- HfPt5In2 (space group I4/mmm): r2SCAN density 17.12 g/cm³, energy above competing phases 98 meV/atom, cohesive energy 5.73 eV/atom, states at Fermi level 0.15 per eV per atom
- Y2Bi12SnRuO24 (space group R-3): r2SCAN density 8.11 g/cm³, energy above competing phases 71 meV/atom, cohesive energy 4.41 eV/atom
- CuGe6Te7 (space group R3), (11-23) surface: r2SCAN+rVV10 surface energy 0.41 J/m2
- MgCuZn (space group Imma), (013) surface: r2SCAN work function 4.12 eV
- CsPt2Ge (space group P63/mmc): r2SCAN calculated band gap 0.00 eV
- KLaO (space group P4/nmm): r2SCAN largest atomic moment 0.07 μB, magnetisation 0.05 T, size of the spin polarisation at Fermi level 26 %
- thallium indium selenide (TlInSe2) (space group P63/mmc): r2SCAN+rVV10 formation energy -0.65 eV/atom
- Ca3AlAs3 (space group Pnma): r2SCAN density 3.59 g/cm³, energy above competing phases -30 meV/atom, cohesive energy 3.90 eV/atom
- OsRe2I9 (space group P21/m): r2SCAN+rVV10 largest atomic moment 0.31 μB, magnetisation 0.00 T, lead of parallel spins over the best other order -2 meV per magnetic atom
- CaCo3O6 (space group Cmcm), (310) surface: r2SCAN (remark: on (310), next to Co and O) energy of H2's fragments side by side in r2SCAN -1.07 eV
- boron nitride (BN) (space group R3m): a calculation of effective masses (r2SCAN on HSE06's structure, without spin-orbit coupling) density-of-states mass of the electrons 1.52 mₑ, density-of-states mass of the holes 1.55 mₑ, mean hole mass 0.94 mₑ, electrons' least distance to the next band, among the states near their edge 0.13 eV, electron mass in the lightest direction 0.48 mₑ, electron mass in the heaviest direction 1.05 mₑ
- Sc5Pt26Te10 (space group I-4): r2SCAN elongation of the equilibrium shape 1, flatness of the equilibrium shape 5.32, share of the equilibrium shape on its main form of face 75 %, mean surface energy of the equilibrium shape 0.46 J/m², formation energy of a 5 nm particle -0.605 eV per atom, sphericity of the equilibrium shape 0.59
- RePt7 (space group Fm-3m): r2SCAN largest atomic moment 1.07 μB, magnetisation 0.22 T, size of the spin polarisation at Fermi level 6 %, lead of parallel spins over the best other order 6.9 meV per magnetic atom
- Zn3WN4 (space group Pmn21): G0W0 from r2SCAN (with r2SCAN's spin-orbit coupling added) calculated least direct gap by G0W0 with spin-orbit coupling 4.03 eV, calculated excess of the least direct gap over the band gap by G0W0 with spin-orbit coupling 0.24 eV
- GdRhTiO5 (space group Pbam): r2SCAN+U volume 11.9 Å³/atom
- BaPd2Si2 (space group P4/nmm): r2SCAN magnetic moment 0.00 μB/atom
- Ca3Sn2Te4 (space group R-3m): r2SCAN calculated band gap 0.00 eV
- Sr3IrO6 (space group P21/c), (110) surface: r2SCAN surface energy 1.09 J/m2
- K2Cu3SnO6 (space group P-3m1), (0001) surface: r2SCAN+U+rVV10 surface energy 0.37 J/m2
- stibiocolumbite (NbSbO4): r2SCAN density 5.65 g/cm³, energy above competing phases -33 meV/atom, cohesive energy 5.67 eV/atom [experiment: density = 5.68 g/cm³ (stibiocolumbite)]
- Pd3PtInAl (space group Pmn21), (103) surface: r2SCAN+rVV10 surface energy 1.68 J/m2
- Sr4SiSe2 (space group I-42d): HSE06 calculated band gap 1.43 eV
- Mg2Ga2Al4O11 (space group C2/m): r2SCAN shear modulus 111 GPa, Young's modulus 282 GPa
- Bi2Mg4O9 (space group P-3c1): r2SCAN calculated least direct gap 1.15 eV
- niobium monophosphide (NbP) (space group P63/mmc), (11-24) surface: r2SCAN work function 4.40 eV
- NbMnSi (space group Pnma): r2SCAN largest atomic moment 2.40 μB, magnetisation 0.58 T, size of the spin polarisation at Fermi level 27 %, lead of parallel spins over the best other order 41 meV per magnetic atom
- Li5Au6Al (space group P2/m), (001) surface: r2SCAN surface energy 0.77 J/m2
- MoSiN3H (space group R3m): r2SCAN+D4 formation energy -0.92 eV/atom
- Sc2O3 (space group R-3c), (0001) surface: r2SCAN surface energy 1.72 J/m2
- BaMgO2 (space group P3121), element: O, temperature: 1200, vacancies: 2: PET-MAD corrected by r2SCAN+U, by classical dynamics (remark: an upper limit) log10 of O's tracer diffusion coefficient (or its upper limit) at 1200 K with 2% of its sites empty, in dynamics under a potential corrected by DFT -8.00 cm²/s, log ionic conductivity of O (or its upper limit) at 1200 K with 2% of its sites empty -2.67 log₁₀ of S/cm
- BeAl2SiN4 (space group Pc): DD-r2SCANH calculated band gap 7.48 eV
- Dy2Au2Sn (space group P42/mnm): r2SCAN bulk modulus 88 GPa